r2SCAN+rVV10 gives rhombohedral Rb₄Pu₃HfS₈ (space group R3̄m, rhombohedral) a sizes of spin moments (with spin-orbit coupling, Pu) of 4.67 μB and a net spin moment (with spin-orbit coupling) of 15.53 μB per formula unit.